First-principles data

* MgCd2STe2 (P3m1), (11-20) slab, 6.6 Å film: SG4 ionization energy 5.48 eV
* Mn2Zn5 (C2/c), (110) surface, 8.6 Å film: r²SCAN+rVV10 (remark: not the ground state) magnetic moment 1.12 μB per atom
* Pt3Sn4 (R-3m), neutral Sn vacancy defect (7-fold site), 28-atom cell, Sn-rich: HSE06 (remark: doubtful: it includes the strain energy of another functional's geometry) formation energy 1.35 eV
* Ta4NbMo3 (Pmmm): rMS-RPBEl density of states within about 0.4 eV of the Fermi level 0.933 states/eV per atom
* Zr4Ru7Ge6 (Im-3m), neutral Ru vacancy (12-fold site), 34-atom cell, from the pure elements: PBEsol formation energy 1.69 eV
* Mo2CrRuN4 (P-3m1): PBEsol calculated band gap 0.00 eV
* YGaN2 (P3m1), (11-20) surface, 5.3 Å film: HSEsol electron affinity 2.31 eV
* pyrochlore-type In2Si2O7, Si-site Li, 1 in 8: r²SCAN lattice constant a 9.520 Å, mean distance from the doped site to its 6 nearest neighbours 2.066 Å, change in volume per atom 2.769 %
* ScAlN2 (Pmm2): HSE06 calculated widest gap near the Fermi level 1.940 eV, calculated gap between filled and empty levels 1.940 eV
* Zr2TaNbTe8 (P-3m1): r²SCAN+SOC density of states within about 0.4 eV of the Fermi level 0.477 states/eV per atom
* TiTa2Te4 (C2/m): HSE06 largest spin moment on one atom 1.257 μB
* WTi3O8 (Immm), (010) slab, 9.8 Å film: HSE06 (remark: doubtful) work function 4.94 eV